With r2SCAN meta-GGA, we obtain for orthorhombic CrCoNi14 (Amm2, orthorhombic) a plasma energy ħω_p of 3.49 eV, a vF,rms of 2.10 ×10⁵ m/s, a product of electrical resistivity ρ and carrier mean free path λ of 10.2 ×10⁻¹⁶ Ω m², a smallest principal plasma frequency of 2.78 eV, a plasma frequency along the direction where it is highest of 3.82 eV and a ρ0λ along the best axis of 8.34 ×10⁻¹⁶ Ω m².
With r2SCAN meta-GGA, we obtain for orthorhombic Hf4Zn3Ga (Pmmm, orthorhombic) a plasma energy ħω_p of 3.33 eV, a vF,rms of 3.87 ×10⁵ m/s, a product of electrical resistivity ρ and carrier mean free path λ of 18.3 ×10⁻¹⁶ Ω m², a smallest principal plasma frequency of 2.89 eV, a plasma frequency along the direction where it is highest of 3.62 eV and a ρ0λ along the best axis of 15.2 ×10⁻¹⁶ Ω m².
Calculations on tetragonal La5IrIn (P4/mmm, tetragonal) with r2SCAN meta-GGA yield a plasma energy ħω_p of 2.28 eV, a vF,rms of 2.39 ×10⁵ m/s, a product of electrical resistivity ρ and carrier mean free path λ of 25.2 ×10⁻¹⁶ Ω m², a smallest principal plasma frequency of 1.71 eV, a plasma frequency along the direction where it is highest of 2.51 eV and a ρ0λ along the best axis of 21.4 ×10⁻¹⁶ Ω m².
With r²SCAN+U, we obtain for orthorhombic LiCuPu2O8 (Cmmm, orthorhombic) a plasma energy ħω_p of 0.98 eV, a vF,rms of 3.50 ×10⁵ m/s, a product of electrical resistivity ρ and carrier mean free path λ of 197 ×10⁻¹⁶ Ω m², a smallest principal plasma frequency of 0.03 eV, a plasma frequency along the direction where it is highest of 1.68 eV and a ρ0λ along the best axis of 67.0 ×10⁻¹⁶ Ω m².
With r2SCAN meta-GGA, we obtain for orthorhombic CaNi5P3 (Cmcm, orthorhombic) a plasma energy ħω_p of 2.53 eV, a vF,rms of 2.69 ×10⁵ m/s, a product of electrical resistivity ρ and carrier mean free path λ of 22.5 ×10⁻¹⁶ Ω m², a smallest principal plasma frequency of 2.18 eV, a plasma frequency along the direction where it is highest of 3.09 eV and a ρ0λ along the best axis of 16.6 ×10⁻¹⁶ Ω m².
With r2SCAN meta-GGA, we obtain for trigonal TiCrAs2 (P-3m1, trigonal) a plasma energy ħω_p of 1.80 eV, a vF,rms of 2.45 ×10⁵ m/s, a product of electrical resistivity ρ and carrier mean free path λ of 40.5 ×10⁻¹⁶ Ω m², a smallest principal plasma frequency of 1.75 eV, a plasma frequency along the direction where it is highest of 1.89 eV and a ρ0λ along the best axis of 35.0 ×10⁻¹⁶ Ω m².
Calculations on tetragonal vanadium arsenide (I41md, tetragonal) with r2SCAN meta-GGA yield a plasma energy ħω_p of 1.34 eV, a vF,rms of 2.67 ×10⁵ m/s, a product of electrical resistivity ρ and carrier mean free path λ of 84.7 ×10⁻¹⁶ Ω m², a smallest principal plasma frequency of 0.78 eV, a plasma frequency along the direction where it is highest of 1.55 eV and a ρ0λ along the best axis of 66.2 ×10⁻¹⁶ Ω m².
With r2SCAN meta-GGA, we obtain for cubic Y3InN (Pm-3m, cubic) a plasma energy ħω_p of 3.13 eV, a vF,rms of 4.61 ×10⁵ m/s and a product of electrical resistivity ρ and carrier mean free path λ of 23.1 ×10⁻¹⁶ Ω m².
With r2SCAN meta-GGA, we obtain for trigonal Sc4Zr2S9 (P-3c1, trigonal) a plasma energy ħω_p of 0.92 eV, a vF,rms of 1.62 ×10⁵ m/s, a product of electrical resistivity ρ and carrier mean free path λ of 101 ×10⁻¹⁶ Ω m², a smallest principal plasma frequency of 0.88 eV, a plasma frequency along the direction where it is highest of 1.00 eV and a ρ0λ along the best axis of 100 ×10⁻¹⁶ Ω m².
With r2SCAN meta-GGA, we obtain for cubic V2CrMn (F-43m, cubic) a plasma energy ħω_p of 4.93 eV, a vF,rms of 4.19 ×10⁵ m/s, a product of electrical resistivity ρ and carrier mean free path λ of 9.21 ×10⁻¹⁶ Ω m² and a spin polarization of the current of -14 %.
With r2SCAN meta-GGA, we obtain for hexagonal Zr4InC3 (P63/mmc, hexagonal) a plasma energy ħω_p of 3.06 eV, a vF,rms of 5.18 ×10⁵ m/s, a product of electrical resistivity ρ and carrier mean free path λ of 27.8 ×10⁻¹⁶ Ω m², a smallest principal plasma frequency of 1.51 eV, a plasma frequency along the direction where it is highest of 3.59 eV and a ρ0λ along the best axis of 20.6 ×10⁻¹⁶ Ω m².
Calculations on tetragonal FeZn4 (I4/m, tetragonal) with r2SCAN meta-GGA yield a plasma energy ħω_p of 4.28 eV, a vF,rms of 4.96 ×10⁵ m/s, a product of electrical resistivity ρ and carrier mean free path λ of 14.5 ×10⁻¹⁶ Ω m², a smallest principal plasma frequency of 4.01 eV, a plasma frequency along the direction where it is highest of 4.77 eV and a ρ0λ along the best axis of 11.8 ×10⁻¹⁶ Ω m².
With r2SCAN meta-GGA, we obtain for CrCoNi6 (Amm2) a plasma energy ħω_p of 4.06 eV, a vF,rms of 2.64 ×10⁵ m/s, a product of electrical resistivity ρ and carrier mean free path λ of 9.66 ×10⁻¹⁶ Ω m², a smallest principal plasma frequency of 3.79 eV, a plasma frequency along the direction where it is highest of 4.30 eV and a ρ0λ along the best axis of 8.58 ×10⁻¹⁶ Ω m².
Calculations on Hf4Ru3Ir (I4/mmm) with r2SCAN meta-GGA yield a plasma energy ħω_p of 4.35 eV, a vF,rms of 5.55 ×10⁵ m/s, a product of electrical resistivity ρ and carrier mean free path λ of 15.7 ×10⁻¹⁶ Ω m², a smallest principal plasma frequency of 3.77 eV, a plasma frequency along the direction where it is highest of 4.61 eV and a ρ0λ along the best axis of 13.8 ×10⁻¹⁶ Ω m².
Calculations on hexagonal SrCuOSe (P63mc, hexagonal) with r2SCAN meta-GGA yield a plasma energy ħω_p of 2.66 eV, a vF,rms of 2.87 ×10⁵ m/s, a product of electrical resistivity ρ and carrier mean free path λ of 21.1 ×10⁻¹⁶ Ω m², a smallest principal plasma frequency of 0.98 eV, a plasma frequency along the direction where it is highest of 3.18 eV and a ρ0λ along the best axis of 14.8 ×10⁻¹⁶ Ω m².
Calculations on monoclinic La6FePd2 (P21/c, monoclinic) with r2SCAN meta-GGA yield a plasma energy ħω_p of 1.78 eV, a vF,rms of 1.96 ×10⁵ m/s, a product of electrical resistivity ρ and carrier mean free path λ of 32.4 ×10⁻¹⁶ Ω m², a smallest principal plasma frequency of 1.70 eV, a plasma frequency along the direction where it is highest of 1.91 eV and a ρ0λ along the best axis of 29.0 ×10⁻¹⁶ Ω m².
Calculations on orthorhombic SrPdIn (Pnma, orthorhombic) with r2SCAN meta-GGA yield a plasma energy ħω_p of 3.81 eV, a vF,rms of 5.44 ×10⁵ m/s, a product of electrical resistivity ρ and carrier mean free path λ of 19.7 ×10⁻¹⁶ Ω m², a smallest principal plasma frequency of 2.97 eV, a plasma frequency along the direction where it is highest of 4.83 eV and a ρ0λ along the best axis of 12.2 ×10⁻¹⁶ Ω m².
Calculations on PtAu2Zn7 (P3m1) with r2SCAN meta-GGA yield a plasma energy ħω_p of 7.08 eV, a vF,rms of 11.0 ×10⁵ m/s, a product of electrical resistivity ρ and carrier mean free path λ of 11.4 ×10⁻¹⁶ Ω m², a smallest principal plasma frequency of 6.19 eV, a plasma frequency along the direction where it is highest of 7.48 eV and a ρ0λ along the best axis of 10.1 ×10⁻¹⁶ Ω m².
With r2SCAN meta-GGA, we obtain for Co2Rh2Pt (C2/m) a plasma energy ħω_p of 4.54 eV, a vF,rms of 3.36 ×10⁵ m/s, a product of electrical resistivity ρ and carrier mean free path λ of 9.28 ×10⁻¹⁶ Ω m², a smallest principal plasma frequency of 4.27 eV, a plasma frequency along the direction where it is highest of 4.73 eV and a ρ0λ along the best axis of 8.55 ×10⁻¹⁶ Ω m².
With r2SCAN meta-GGA, we obtain for tetragonal CaPd9Bi2 (P4/mmm, tetragonal) a plasma energy ħω_p of 2.65 eV, a vF,rms of 4.19 ×10⁵ m/s, a product of electrical resistivity ρ and carrier mean free path λ of 33.1 ×10⁻¹⁶ Ω m², a smallest principal plasma frequency of 2.62 eV, a plasma frequency along the direction where it is highest of 2.70 eV and a ρ0λ along the best axis of 30.8 ×10⁻¹⁶ Ω m².
With r2SCAN meta-GGA, we obtain for trigonal CaYIn (P3m1, trigonal) a plasma energy ħω_p of 1.65 eV, a vF,rms of 4.02 ×10⁵ m/s, a product of electrical resistivity ρ and carrier mean free path λ of 77.8 ×10⁻¹⁶ Ω m², a smallest principal plasma frequency of 1.58 eV, a plasma frequency along the direction where it is highest of 1.69 eV and a ρ0λ along the best axis of 74.7 ×10⁻¹⁶ Ω m².
Calculations on rhombohedral Zr3MnCo7Ir (R3m, rhombohedral) with r2SCAN meta-GGA yield a plasma energy ħω_p of 2.53 eV, a vF,rms of 2.04 ×10⁵ m/s, a product of electrical resistivity ρ and carrier mean free path λ of 17.6 ×10⁻¹⁶ Ω m², a smallest principal plasma frequency of 2.26 eV, a plasma frequency along the direction where it is highest of 2.66 eV and a ρ0λ along the best axis of 16.6 ×10⁻¹⁶ Ω m².
Calculations on Y3Ir2In4 (P-6) with r2SCAN meta-GGA yield a plasma energy ħω_p of 3.36 eV, a vF,rms of 4.11 ×10⁵ m/s, a product of electrical resistivity ρ and carrier mean free path λ of 19.4 ×10⁻¹⁶ Ω m², a smallest principal plasma frequency of 2.45 eV, a plasma frequency along the direction where it is highest of 4.67 eV and a ρ0λ along the best axis of 9.70 ×10⁻¹⁶ Ω m².
Calculations on rhombohedral Rh3In3Ga (R-3m, rhombohedral) with r2SCAN meta-GGA yield a plasma energy ħω_p of 3.83 eV, a vF,rms of 4.20 ×10⁵ m/s, a product of electrical resistivity ρ and carrier mean free path λ of 16.5 ×10⁻¹⁶ Ω m², a smallest principal plasma frequency of 3.79 eV, a plasma frequency along the direction where it is highest of 3.85 eV and a ρ0λ along the best axis of 16.5 ×10⁻¹⁶ Ω m².